First-principles data

Calculations on Al_Ge in α-quartz GeO2 (Δμi = 0 for all elements, relative to the elemental phases) with HSE06 (remark: not checked against measurements) yield a formation energy with Fermi level in mid gap of -1.85 eV, a most stable charge with Fermi level in mid gap of -1 e, a formation energy with Fermi level at valence band top (charge 0) of -0.49 eV and a formation energy with Fermi level at valence band top (charge -1) of 1.08 eV.

Calculations on In_Zr in triclinic ordered Hf0.5Zr0.5O2 in P-1, No. 2 (ordered alloy, chemical potentials referenced to the elemental phases) with r2SCAN with HSE06 band edges (remark: not checked against measurements) yield a formation energy with Fermi level in mid gap of 6.30 eV and a most stable charge with Fermi level in mid gap of -1 e.

With rev-vdW-DF2 with HSE06 band edges, we obtain for C on O's site in rhombohedral YOF in R-3m (with the pure elements as reservoirs) (remark: not checked against measurements) a formation energy with Fermi level in mid gap of 9.58 eV and a most stable charge with Fermi level in mid gap of 1 e.

With rev-vdW-DF2 with HSE06 band edges, we obtain for P_i in alpha-quartz SiO2 in P3_221, No. 154 (Δμi = 0 for all elements, relative to the elemental phases) (remark: a lower state may be missing; not checked against measurements) a formation energy with Fermi level in mid gap of 4.40 eV and a most stable charge with Fermi level in mid gap of 0.00 e.

With HSE06, we obtain for Ru_i in zinc-blende GaAs (Δμi = 0 for all elements, relative to the elemental phases) (remark: a lower state may be missing; a hybrid suits this metal reservoir poorly; not checked against measurements) a formation energy with Fermi level in mid gap of 2.50 eV, a most stable charge with Fermi level in mid gap of 0.00 e, a formation energy with Fermi level at valence band top (charge +2) of 1.73 eV, a formation energy with Fermi level at valence band top (charge +1) of 1.92 eV and a formation energy with Fermi level at valence band top (charge 0) of 2.50 eV.

Calculations on Ba_Zr in baddeleyite (ZrO2) (Δμi = 0 for all elements, relative to the elemental phases) with r2SCAN with HSE06 band edges (remark: not converged with the cell's size; not checked against measurements) yield a formation energy with Fermi level in mid gap of 6.62 eV and a most stable charge with Fermi level in mid gap of -2 e.

Calculations on K on Ge's site in GeSi3 in P-4m2 (an ordered alloy, with the pure elements as reservoirs) with rev-vdW-DF2 with HSE06 band edges (remark: not converged with the cell's size; not checked against measurements) yield a formation energy with Fermi level in mid gap of 4.09 eV and a most stable charge with Fermi level in mid gap of 1 e.

With rev-vdW-DF2 with HSE06 band edges, we obtain for Si_i in cubic SrTiO3 in Pm-3m, No. 221 (Δμi = 0 for all elements, relative to the elemental phases) (remark: a lower state may be missing; not checked against measurements) a formation energy with Fermi level in mid gap of -1.44 eV and a most stable charge with Fermi level in mid gap of 4 e.

Calculations on Mo_i in cubic BN (Δμi = 0 for all elements, relative to the elemental phases) with HSE06 (remark: a lower state may be missing; not converged with the cell's size; a hybrid suits this metal reservoir poorly; not checked against measurements) yield a formation energy with Fermi level in mid gap of 17.55 eV, a most stable charge with Fermi level in mid gap of 0.00 e, a formation energy with Fermi level at valence band top (charge +1) of 15.31 eV, a formation energy with Fermi level at valence band top (charge 0) of 17.55 eV and a formation energy with Fermi level at valence band top (charge -2) of 28.51 eV.

Calculations on Cd_Zn in wurtzite ZnO (Δμi = 0 for all elements, relative to the elemental phases) with rev-vdW-DF2 with HSE06 band edges (remark: not checked against measurements) yield a formation energy with Fermi level in mid gap of 1.21 eV and a most stable charge with Fermi level in mid gap of 0.00 e.

With HSE06, we obtain for W_Zn in zinc-blende ZnTe (Δμi = 0 for all elements, relative to the elemental phases) (remark: a hybrid suits this metal reservoir poorly; not checked against measurements) a formation energy with Fermi level in mid gap of 4.70 eV, a most stable charge with Fermi level in mid gap of 0.00 e, a formation energy with Fermi level at valence band top (charge +2) of 3.11 eV, a formation energy with Fermi level at valence band top (charge +1) of 3.60 eV, a formation energy with Fermi level at valence band top (charge 0) of 4.70 eV and a formation energy with Fermi level at valence band top (charge -1) of 6.60 eV.

Calculations on Li_i in cubic La2O3 in Ia-3, No. 206 (Δμi = 0 for all elements, relative to the elemental phases) with r2SCAN with HSE06 band edges (remark: a lower state may be missing; not checked against measurements) yield a formation energy with Fermi level in mid gap of -1.17 eV and a most stable charge with Fermi level in mid gap of 1 e.

With rev-vdW-DF2 with HSE06 band edges, we obtain for As on Hf's site in HfO2 in Pca21 (with the pure elements as reservoirs) (remark: not checked against measurements) a formation energy with Fermi level in mid gap of 7.57 eV and a most stable charge with Fermi level in mid gap of -1 e.

Calculations on interstitial Ti in rhombohedral Sb2Te3 in R-3m (with the pure elements as reservoirs) with r2SCAN+rVV10 with HSE06 band edges (remark: an unsure finite-size correction; a lower state may be missing; not checked against measurements) yield a formation energy with Fermi level in mid gap of -0.08 eV and a most stable charge with Fermi level in mid gap of 2 e.

With HSE06, we obtain for Zr_Zn in cubic ZnSe (Δμi = 0 for all elements, relative to the elemental phases) (remark: a hybrid suits this metal reservoir poorly; not checked against measurements) a formation energy with Fermi level in mid gap of 0.14 eV, a most stable charge with Fermi level in mid gap of 2 e, a formation energy with Fermi level at valence band top (charge +2) of -2.28 eV, a formation energy with Fermi level at valence band top (charge +1) of -0.97 eV and a formation energy with Fermi level at valence band top (charge 0) of 1.25 eV.

With HSE06, we obtain for Zr_In in rhombohedral ZnInGaO4 in R3m, No. 160 (Δμi = 0 for all elements, relative to the elemental phases) (remark: a hybrid suits this metal reservoir poorly; not checked against measurements) a formation energy with Fermi level in mid gap of -6.10 eV, a most stable charge with Fermi level in mid gap of 1 e and a formation energy with Fermi level at valence band top (charge +1) of -7.62 eV.